At the HISS level, W-site Bi in ReMoW$_{2}$S$_{8}$ [Imm2, no. 44] (1 in 4) shows a N(E) within ~0.4 eV of E$_{F}$ of 0.230 states/eV per atom.
At the DFT (PBEsol) level, V substituting for Hf (next to 5 Hf, 4 Rh and 4 Zr) in Hf3ZrRh2 [P4mm] (1 in 12) shows a N(E) within ~0.4 eV of E$_{F}$ of 0.755 states/eV per atom.
At the r2SCAN meta-GGA level, Zr substituting for Y (10-fold site) in Y2NiGe6 [Pm] (1 in 8) shows a unit-cell edge length a of 3.966 Å, a lattice parameter b of 4.029 Å, a lattice constant c of 10.79 Å, an average distance from the dopant site to its 10 nearest neighbors of 2.972 Å and an atomic volume change ΔΩ/Ω$_{0}$ of -1.536 %.
At the DFT-LDA level, a neutral vacancy on the Se sublattice in CuSeO$_{4}$ [C2/c, no. 15] (36-atom cell) shows a cell spin magnetic moment of 1.999 μ_B and a largest atomic spin magnetic moment of 0.549 μ_B.
According to DFT (PBEsol), a (110) film of LaCu2 (about 13 Å thick) has a unit-cell edge length a of 5.623 Å, a lattice parameter b of 15.26 Å, a mean NN distance of 2.592 Å and a distance between the outermost atomic planes of 10.93 Å.
According to r2SCAN meta-GGA, a (10$\bar{1}$0)-oriented slab of AlCrTaC (about 8 Å thick (on the ordered crystal's own axes)) has a N(E) within ~0.2 eV of E$_{F}$ of 0.563 states/eV per atom, an electron spin polarization in an energy window around E$_{F}$ of 9.15 % and a largest atomic spin magnetic moment of 2.910 μ_B.
At the DFT (PBEsol) level, Ge substituting for Cu in chalcopyrite CuAlS2 [I-42d] (1 in 10) shows a substitution energy E$_{sub}$ of 3.08 eV.
At the DFT (PBEsol) level, O-site Si (6-fold site) in RuSrO$_{3}$ [I4/mcm, no. 140] (1 in 24) shows a substitution energy E$_{sub}$ of 5.87 eV.
At the r2SCAN meta-GGA level, UCs$_{2}$O$_{4}$ [I4/mmm, no. 139] shows a calculated maximum gap around the Fermi energy of 2.063 eV and a calculated gap between the highest occupied and lowest unoccupied levels of 2.063 eV.
At the DFT-LDA level, Si-site Al (5-fold site) in Mg$_{5}$Si$_{3}$ [Fmmm, no. 69] (1 in 12) shows a substitution energy E$_{sub}$ of 0.69 eV.
At the DFT-LDA level, Ga$_{2}$W$_{3}$Nb$_{3}$ [R32, no. 155] shows a N(E) within ~0.4 eV of E$_{F}$ of 0.932 states/eV per atom.
According to r2SCAN meta-GGA, a (100)-oriented BiLuO$_{3}$ surface [Pnma, no. 62] (6.1 Å film) has a surface energy γ of 0.92 J/m2.